amorphous indium gallium zinc oxide with an atomic ratio of In:Ga:Zn = 1:2:1, In atom (neighbours O at 2.13, 2.14, 2.18, 2.21, 2.21 and 2.46 Å; nearest metal Zn at 3.22 Å; 2.63 Å from the defect) at interstitial H (charge +1; as a hydroxyl; nearest metals Zn at 2.4 Å, In at 2.6 Å, In at 2.6 Å, Ga at 2.9 Å and Ga at 3.0 Å) / r2SCAN ΔSCF (remark: not checked against measurements; a learned potential made the glass; without the cell's charged background, about 0.2 eV higher per unit of positive charge) / core-level In 3d binding-energy shift (relative to its element's mean in the defect-free film) 0.33 eV
reduced-density amorphous InGaZnO$_4$ (ρ = 5.24 g cm⁻³), In atom (with a share of the trapped electrons; neighbours O at 2.08, 2.12 and 2.15 Å; nearest metal In at 2.96 Å; 5.43 Å from the defect) at interstitial H (charge -1; as a hydroxyl; nearest metals Ga at 2.5 Å, In at 2.6 Å, Zn at 2.8 Å, In at 3.0 Å and In at 3.1 Å) / HSE06 ΔSCF on r2SCAN geometries (remark: not checked against measurements; a learned potential made the glass; metals trap two of the electrons, and in HSE06 such forms are almost never as stable as charge +1; without the cell's charged background, about 0.2 eV higher per unit of positive charge) / core-level In 3d binding-energy shift (relative to its element's mean in the defect-free film) -0.53 eV
amorphous In-Ga-O with In:Ga = 1:1, In atom (with a share of the trapped electrons; neighbours O at 2.08, 2.11 and 2.26 Å; nearest metal Ga at 2.65 Å; 3.22 Å from the defect) at interstitial H (charge -1; as a hydroxyl; nearest metals Ga at 2.5 Å, Ga at 2.5 Å, Ga at 2.5 Å, In at 2.5 Å and Ga at 3.1 Å) / r2SCAN ΔSCF (remark: not checked against measurements; a learned potential made the glass; metals trap two of the electrons, and in HSE06 such forms are almost never as stable as charge +1; includes a lasting rearrangement of the glass; without the cell's charged background, about 0.2 eV higher per unit of positive charge) / core-level In 3d binding-energy shift (relative to its element's mean in the defect-free film) -0.33 eV
amorphous In-Ga-O with In:Ga = 2:1, In atom (neighbours O at 2.14, 2.14, 2.18, 2.23, 2.30 and 2.55 Å; nearest metal Ga at 3.12 Å), defect-free, quenched sample 1 / r2SCAN ΔSCF (remark: not checked against measurements; a learned potential made the glass) / core-level In 3d binding-energy shift (relative to its element's mean in the defect-free film) -0.08 eV
amorphous In-Ga-Zn oxide (In:Ga:Zn = 5:1:3), In atom (neighbours O at 2.03, 2.12, 2.25, 2.26 and 2.59 Å; H at 1.96 Å; nearest metal Ga at 2.95 Å; 1.96 Å from the defect) at an O vacancy holding two H (charge +2; as one H on metal and a hydroxyl; the missing O was bonded to 2 In and 1 Zn; nearest metals In at 2.0 Å, In at 2.1 Å, Zn at 2.3 Å, In at 3.2 Å and Zn at 3.3 Å) / r2SCAN ΔSCF (remark: not checked against measurements; a learned potential made the glass; without the cell's charged background, about 0.2 eV higher per unit of positive charge) / core-level In 3d binding-energy shift (relative to its element's mean in the defect-free film) 0.72 eV
amorphous indium gallium zinc oxide with an atomic ratio of In:Ga:Zn = 2:1:1, In atom (with a share of the trapped electrons; neighbours O at 2.14, 2.16, 2.28 and 2.60 Å; nearest metal In at 2.84 Å; 4.36 Å from the defect) at interstitial H (charge -1; as a hydroxyl; nearest metals Ga at 2.4 Å, In at 2.5 Å, In at 2.6 Å, Zn at 2.7 Å and In at 3.0 Å) / r2SCAN ΔSCF (remark: not checked against measurements; a learned potential made the glass; it may ionize in a larger cell; metals trap two of the electrons, and in HSE06 such forms are almost never as stable as charge +1; without the cell's charged background, about 0.2 eV higher per unit of positive charge) / core-level In 3d binding-energy shift (relative to its element's mean in the defect-free film) -0.24 eV
amorphous In-Ga-Zn oxide (In:Ga:Zn = 2:2:1), In atom (with a share of the trapped electrons; neighbours O at 2.17, 2.18, 2.20 and 2.25 Å; nearest metal Ga at 2.64 Å; 2.79 Å from the defect) at interstitial H (charge -1; as a hydroxyl; nearest metals Ga at 2.7 Å, In at 2.7 Å, In at 2.8 Å, In at 2.9 Å and In at 3.1 Å) / r2SCAN ΔSCF (remark: not checked against measurements; a learned potential made the glass; metals trap two of the electrons, and in HSE06 such forms are almost never as stable as charge +1; without the cell's charged background, about 0.2 eV higher per unit of positive charge) / core-level In 3d binding-energy shift (relative to its element's mean in the defect-free film) -0.53 eV
amorphous In-Zn oxide (In:Zn = 1:1), In atom (neighbours O at 2.05, 2.13, 2.14, 2.25, 2.36 and 2.41 Å; nearest metal Zn at 2.92 Å), defect-free, quenched sample 1 / LAK ΔSCF on r2SCAN geometries (remark: not checked against measurements; a learned potential made the glass) / core-level In 3d binding-energy shift (relative to its element's mean in the defect-free film) -0.18 eV
bixbyite indium sesquioxide, Nb incorporated on the In sublattice, charge +2, on the In site with 6 O at 2.13 to 2.23 Å, atom: In with 6 O at 2.15 to 2.32 Å, 3.4 Å from the defect / PBEsol ΔSCF on r2SCAN geometries (remark: such values missed their lab check, which had only other elements) / core-level In 3d binding-energy shift (relative to the same site in the perfect crystal) 0.79 eV / core-level In 3d binding-energy shift (relative to the mean over In's sites in the perfect crystal) 0.75 eV
amorphous indium gallium zinc oxide with an atomic ratio of In:Ga:Zn = 1:3:6, In atom (neighbours O at 2.03, 2.08, 2.19, 2.46, 2.48 and 2.50 Å; nearest metal Ga at 3.16 Å), defect-free, quenched sample 4 / LAK ΔSCF on r2SCAN geometries (remark: not checked against measurements; a learned potential made the glass) / core-level In 3d binding-energy shift (relative to its element's mean in the defect-free film) 0.43 eV
amorphous In-Ga-O with In:Ga = 3:1, In atom (neighbours O at 2.17, 2.19, 2.22, 2.23, 2.23, 2.41 and 2.44 Å; nearest metal In at 3.26 Å; 2.81 Å from the defect) at interstitial H (charge +1; as a hydroxyl; nearest metals In at 2.7 Å, In at 2.8 Å, In at 2.8 Å, Ga at 3.0 Å and In at 3.2 Å) / HSE06 ΔSCF on r2SCAN geometries (remark: not checked against measurements; a learned potential made the glass; includes a lasting rearrangement of the glass; without the cell's charged background, about 0.2 eV higher per unit of positive charge) / core-level In 3d binding-energy shift (relative to its element's mean in the defect-free film) -0.06 eV
amorphous indium gallium zinc oxide with an atomic ratio of In:Ga:Zn = 3:1:2, In atom (with a share of the trapped electrons; neighbours O at 2.05, 2.10 and 2.23 Å; nearest metal In at 2.82 Å; 4.08 Å from the defect) at an O vacancy holding one H (charge -1; as H on metal; the missing O was bonded to 3 In and 1 Zn; nearest metals Zn at 1.7 Å, In at 2.1 Å, In at 2.4 Å, In at 2.5 Å and In at 3.5 Å) / r2SCAN ΔSCF (remark: not checked against measurements; a learned potential made the glass; it may ionize in a larger cell; metals trap two of the electrons, and in HSE06 such forms are almost never as stable as charge +1; without the cell's charged background, about 0.2 eV higher per unit of positive charge) / core-level In 3d binding-energy shift (relative to its element's mean in the defect-free film) -0.56 eV
amorphous In-Ga-Zn oxide (In:Ga:Zn = 2:1:2), In atom (neighbours O at 2.14, 2.16, 2.16, 2.23 and 2.27 Å; H at 1.92 Å; nearest metal Zn at 3.08 Å; 1.92 Å from the defect) at an O vacancy holding one H (charge -1; as H on metal; the missing O was bonded to 2 In and 2 Zn; nearest metals Zn at 2.0 Å, In at 2.1 Å, In at 2.3 Å, Zn at 2.4 Å and Ga at 2.7 Å) / HSE06 ΔSCF on r2SCAN geometries (remark: not checked against measurements; a learned potential made the glass; it may ionize in a larger cell; metals trap two of the electrons, and in HSE06 such forms are almost never as stable as charge +1; without the cell's charged background, about 0.2 eV higher per unit of positive charge) / core-level In 3d binding-energy shift (relative to its element's mean in the defect-free film) 0.20 eV
amorphous indium gallium zinc oxide with an atomic ratio of In:Ga:Zn = 2:1:3, In atom (neighbours O at 2.09, 2.10, 2.12, 2.19, 2.30 and 2.30 Å; nearest metal Zn at 3.03 Å; 2.33 Å from the defect) at interstitial H (charge +1; as a hydroxyl; nearest metals In at 2.3 Å, Zn at 2.5 Å, In at 2.6 Å, Zn at 3.0 Å and In at 3.1 Å) / HSE06 ΔSCF on r2SCAN geometries (remark: not checked against measurements; a learned potential made the glass; without the cell's charged background, about 0.2 eV higher per unit of positive charge) / core-level In 3d binding-energy shift (relative to its element's mean in the defect-free film) -0.50 eV
amorphous In-Zn-O with In:Zn = 5:1, In atom (with a share of the trapped electrons; neighbours O at 2.16, 2.18, 2.18, 2.27 and 2.30 Å; nearest metal In at 3.08 Å; 2.84 Å from the defect) at interstitial H (charge -1; as a hydroxyl; nearest metals In at 2.7 Å, In at 2.8 Å, In at 2.8 Å, In at 2.8 Å and In at 2.9 Å) / r2SCAN ΔSCF (remark: not checked against measurements; a learned potential made the glass; metals trap two of the electrons, and in HSE06 such forms are almost never as stable as charge +1; includes a lasting rearrangement of the glass; without the cell's charged background, about 0.2 eV higher per unit of positive charge) / core-level In 3d binding-energy shift (relative to its element's mean in the defect-free film) -0.08 eV
amorphous HfO2 on amorphous InGa3Zn2O8, In atom (bonded to 5 O at 2.04 to 2.27 Å; 2.3 Å from the defect's centre; 3.4 Å into the amorphous InGa3Zn2O8 from the interface) at an O vacancy (charge +2; 4.1 Å into the amorphous InGa3Zn2O8 from the interface) in a stack / HSE06 ΔSCF (remark: atoms' shifts narrowly missed their lab check; one small model of the interface; includes a wider rearrangement of the stack; atoms move off their sites) / core-level In 3d binding-energy shift (relative to the same atom without the defect) 1.10 eV
amorphous indium gallium zinc oxide with an atomic ratio of In:Ga:Zn = 10:1:1, In atom (with a share of the trapped electrons; neighbours O at 2.11, 2.14, 2.24, 2.29 and 2.31 Å; nearest metal In at 2.88 Å; 1.91 Å from the defect) at an O vacancy (charge 0; the missing O was bonded to 3 In; nearest metals In at 1.3 Å, In at 1.9 Å, In at 2.5 Å, In at 3.6 Å and In at 3.6 Å) / LAK ΔSCF on r2SCAN geometries (remark: not checked against measurements; a learned potential made the glass; includes a lasting rearrangement of the glass) / core-level In 3d binding-energy shift (relative to its element's mean in the defect-free film) -0.42 eV
amorphous In-Ga-Zn oxide (In:Ga:Zn = 4:2:3), In atom (with a share of the trapped electrons; neighbours O at 2.17, 2.21 and 2.27 Å; nearest metal In at 2.89 Å; 3.73 Å from the defect) at interstitial H (charge -1; as a hydroxyl; nearest metals Zn at 2.4 Å, Zn at 2.4 Å, Ga at 2.5 Å, Zn at 2.6 Å and Ga at 2.8 Å) / HSE06 ΔSCF on r2SCAN geometries (remark: not checked against measurements; a learned potential made the glass; it may ionize in a larger cell; metals trap two of the electrons, and in HSE06 such forms are almost never as stable as charge +1; without the cell's charged background, about 0.2 eV higher per unit of positive charge) / core-level In 3d binding-energy shift (relative to its element's mean in the defect-free film) -0.37 eV
non-crystalline SiO$_2$ layer over a non-crystalline InGaZnO$_4$ underlayer, In atom (bonded to 4 O at 2.09 to 2.15 Å and 1 F at 2.10 Å; bonded to the added F; 0.8 Å into the amorphous InGaZnO4 from the interface) at an O vacancy with added 2 F (charge 0; 1.3 Å into the amorphous InGaZnO4 from the interface) in a stack / PBEsol ΔSCF on HSE06 geometries (remark: atoms' shifts narrowly missed their lab check; one small model of the interface; a final state kept from drawing electrons into an empty level) / core-level In 3d binding-energy shift (relative to the same atom without the defect) 0.35 eV / initial-state part of the In 3d shift (relative to the same atom without the defect) 0.27 eV / final-state (screening) part of the In 3d shift (relative to the same atom without the defect) 0.08 eV
amorphous indium gallium zinc oxide with an atomic ratio of In:Ga:Zn = 5:1:6, In atom (neighbours O at 2.03, 2.09, 2.10, 2.16 and 2.37 Å; nearest metal In at 3.09 Å; 2.66 Å from the defect) at interstitial H (charge +1; as a hydroxyl; nearest metals In at 2.6 Å, In at 2.6 Å, In at 2.7 Å, In at 2.8 Å and Zn at 3.5 Å) / r2SCAN ΔSCF (remark: not checked against measurements; a learned potential made the glass; includes a lasting rearrangement of the glass; without the cell's charged background, about 0.2 eV higher per unit of positive charge) / core-level In 3d binding-energy shift (relative to its element's mean in the defect-free film) 0.26 eV